Computed values

According to r2SCAN shifted to the HSE06 gap, Tl₂PbMnO₆ (R3, No. 146) has a computed absorption onset relative to the band gap of 0.17 eV, a photon energy hν at the 10 per micron onset of direct absorption of 1.93 eV, a direct optical absorption coefficient α at λ = 589 nm of 18 per μm and a photovoltaic efficiency limit of a 0.5 μm film from direct optical transitions of 26.4 %. According to r2SCAN+rVV10 shifted to the HSE06 gap, Fr₂KNbTe₄ (I4̄2m, No. 121) has a computed absorption onset relative to the band gap of 0.02 eV, a photon energy hν at the 10 per micron onset of direct absorption of 2.30 eV, a direct optical absorption coefficient α at λ = 589 nm of 6.1 per μm and a photovoltaic efficiency limit of a 0.5 μm film from direct optical transitions of 25.2 %. At the r2SCAN+rVV10 shifted to the HSE06 gap level, CsCdP (P4/nmm, No. 129) shows a computed absorption onset relative to the band gap of 0.71 eV, a photon energy hν at the 10 per micron onset of direct absorption of 2.74 eV, a direct optical absorption coefficient α at λ = 589 nm of 4.9 per μm and a photovoltaic efficiency limit of a 0.5 μm film from direct optical transitions of 16.3 %. At the r2SCAN+rVV10 shifted to the HSE06 gap level, Na₄Sr₂GeP₄ (Cc, No. 9) shows a computed absorption onset relative to the band gap of 0.21 eV, a photon energy hν at the 10 per micron onset of direct absorption of 2.61 eV, a direct optical absorption coefficient α at λ = 589 nm of 4.0 per μm and a photovoltaic efficiency limit of a 0.5 μm film from direct optical transitions of 27.6 %. According to r2SCAN+rVV10 shifted to the HSE06 gap, Tl₂BaO₂ (R3̄m, No. 166) has a computed absorption onset relative to the band gap of 0.31 eV, a photon energy hν at the 10 per micron onset of direct absorption of 3.09 eV, a direct optical absorption coefficient α at λ = 589 nm of 0.00 per μm and a photovoltaic efficiency limit of a 0.5 μm film from direct optical transitions of 8.5 %. According to r2SCAN shifted to the HSE06 gap, CsFeUN₃ (P2₁/m, No. 11) has a computed absorption onset relative to the band gap of 0.00 eV, a photon energy hν at the 10 per micron onset of direct absorption of 1.48 eV, a direct optical absorption coefficient α at λ = 589 nm of 27 per μm and a photovoltaic efficiency limit of a 0.5 μm film from direct optical transitions of 32.2 %. According to r2SCAN shifted to the HSE06 gap, Sr₂NpN₃ (Cmc2₁, No. 36) has a computed absorption onset relative to the band gap of 0.00 eV, a photon energy hν at the 10 per micron onset of direct absorption of 2.06 eV, a direct optical absorption coefficient α at λ = 589 nm of 13 per μm and a photovoltaic efficiency limit of a 0.5 μm film from direct optical transitions of 21.9 %. According to r2SCAN shifted to the HSE06 gap, LaOS (Cmce) has a computed absorption onset relative to the band gap of 0.70 eV, a photon energy hν at the 10 per micron onset of direct absorption of 4.35 eV, a direct optical absorption coefficient α at λ = 589 nm of 0.00 per μm and a photovoltaic efficiency limit of a 0.5 μm film from direct optical transitions of 2.0 %. According to r2SCAN shifted to the HSE06 gap, Y₃InS₆ (Pnnm, No. 58) has a computed absorption onset relative to the band gap of 0.60 eV, a photon energy hν at the 10 per micron onset of direct absorption of 3.42 eV, a direct optical absorption coefficient α at λ = 589 nm of 0.17 per μm and a photovoltaic efficiency limit of a 0.5 μm film from direct optical transitions of 12.2 %. According to r2SCAN+rVV10 shifted to the HSE06 gap, C6H6Br2Cl2CuN4 (C2/c) has a computed absorption onset relative to the band gap of 0.04 eV, a photon energy hν at the 10 per micron onset of direct absorption of 2.71 eV, a direct optical absorption coefficient α at λ = 589 nm of 0.00 per μm and a photovoltaic efficiency limit of a 0.5 μm film from direct optical transitions of 8.3 %. According to r2SCAN shifted to the HSE06 gap, Ba2NiN2 (I4/mmm) has a computed absorption onset relative to the band gap of 0.18 eV, a photon energy hν at the 10 per micron onset of direct absorption of 2.37 eV, a direct optical absorption coefficient α at λ = 589 nm of 1.3 per μm and a photovoltaic efficiency limit of a 0.5 μm film from direct optical transitions of 20.6 %. At the r2SCAN+rVV10 shifted to the HSE06 gap level, SrGeAs₂ (C2/c, No. 15) shows a computed absorption onset relative to the band gap of 0.29 eV, a photon energy hν at the 10 per micron onset of direct absorption of 1.85 eV, a direct optical absorption coefficient α at λ = 589 nm of 14 per μm and a photovoltaic efficiency limit of a 0.5 μm film from direct optical transitions of 26.0 %. According to r2SCAN+U shifted to the HSE06 gap, trirutile Ta₂VO₆ has a computed absorption onset relative to the band gap of 0.19 eV, a photon energy hν at the 10 per micron onset of direct absorption of 2.07 eV, a direct optical absorption coefficient α at λ = 589 nm of 10 per μm and a photovoltaic efficiency limit of a 0.5 μm film from direct optical transitions of 25.9 %. According to r2SCAN+U shifted to the HSE06 gap, CaFe₂O₄ (Pmmn, No. 59) has a computed absorption onset relative to the band gap of 1.25 eV, a photon energy hν at the 10 per micron onset of direct absorption of 3.93 eV, a direct optical absorption coefficient α at λ = 589 nm of 0.00 per μm and a photovoltaic efficiency limit of a 0.5 μm film from direct optical transitions of 1.1 %. At the r2SCAN+rVV10 shifted to the HSE06 gap level, BaS₃ (P4̄2₁m, No. 113) shows a computed absorption onset relative to the band gap of 0.14 eV, a photon energy hν at the 10 per micron onset of direct absorption of 3.64 eV, a direct optical absorption coefficient α at λ = 589 nm of 0.00 per μm and a photovoltaic efficiency limit of a 0.5 μm film from direct optical transitions of 9.6 %. At the r2SCAN shifted to the HSE06 gap level, ZrTiRh₂Bi₂ (Pm, No. 6) shows a computed absorption onset relative to the band gap of 0.43 eV, a photon energy hν at the 10 per micron onset of direct absorption of 1.86 eV, a direct optical absorption coefficient α at λ = 589 nm of 24 per μm and a photovoltaic efficiency limit of a 0.5 μm film from direct optical transitions of 21.2 %. At the r2SCAN+U shifted to the HSE06 gap level, MgFe₁₁O₁₈ (P1, No. 1) shows a computed absorption onset relative to the band gap of 0.10 eV, a photon energy hν at the 10 per micron onset of direct absorption of 1.06 eV, a direct optical absorption coefficient α at λ = 589 nm of 3.7 per μm and a photovoltaic efficiency limit of a 0.5 μm film from direct optical transitions of 27.4 %. According to r2SCAN shifted to the HSE06 gap + spin-orbit coupling, Bi₂ZnTiO₆ (I4mm, No. 107) has a computed absorption onset relative to the band gap of 1.12 eV, a photon energy hν at the 10 per micron onset of direct absorption of 3.73 eV, a direct optical absorption coefficient α at λ = 589 nm of 0.00 per μm and a photovoltaic efficiency limit of a 0.5 μm film from direct optical transitions of 0.6 %. According to r2SCAN+rVV10 shifted to the HSE06 gap, BaLaCuTeSe₂ (Pnma, No. 62) has a computed absorption onset relative to the band gap of 0.34 eV, a photon energy hν at the 10 per micron onset of direct absorption of 2.67 eV, a direct optical absorption coefficient α at λ = 589 nm of 2.9 per μm and a photovoltaic efficiency limit of a 0.5 μm film from direct optical transitions of 20.6 %. According to r2SCAN+rVV10 shifted to the HSE06 gap, K₃Bi₅Cu₂S₁₀ (Pnnm, No. 58) has a computed absorption onset relative to the band gap of 0.21 eV, a photon energy hν at the 10 per micron onset of direct absorption of 2.92 eV, a direct optical absorption coefficient α at λ = 589 nm of 0.65 per μm and a photovoltaic efficiency limit of a 0.5 μm film from direct optical transitions of 21.0 %. At the r2SCAN+U+rVV10 shifted to the HSE06 gap level, MoCl₄ (P3̄1m, No. 162) shows a computed absorption onset relative to the band gap of 0.23 eV, a photon energy hν at the 10 per micron onset of direct absorption of 2.71 eV, a direct optical absorption coefficient α at λ = 589 nm of 3.2 per μm and a photovoltaic efficiency limit of a 0.5 μm film from direct optical transitions of 23.3 %. According to r2SCAN+rVV10 shifted to the HSE06 gap, Ge₂TeSe (Pmc2₁, No. 26) has a computed absorption onset relative to the band gap of 0.18 eV, a photon energy hν at the 10 per micron onset of direct absorption of 1.02 eV, a direct optical absorption coefficient α at λ = 589 nm of 93 per μm and a photovoltaic efficiency limit of a 0.5 μm film from direct optical transitions of 12.2 %. According to r2SCAN shifted to the HSE06 gap + spin-orbit coupling, Cs₂ZnPo₂ (Ibam, No. 72) has a computed absorption onset relative to the band gap of 0.11 eV, a photon energy hν at the 10 per micron onset of direct absorption of 2.41 eV, a direct optical absorption coefficient α at λ = 589 nm of 5.6 per μm and a photovoltaic efficiency limit of a 0.5 μm film from direct optical transitions of 27.7 %. At the r2SCAN+U shifted to the HSE06 gap level, BaMoF₆ (R3̄, No. 148) shows a computed absorption onset relative to the band gap of 3.17 eV, a photon energy hν at the 10 per micron onset of direct absorption of 5.74 eV, a direct optical absorption coefficient α at λ = 589 nm of 0.00 per μm and a photovoltaic efficiency limit of a 0.5 μm film from direct optical transitions of 1.3 %.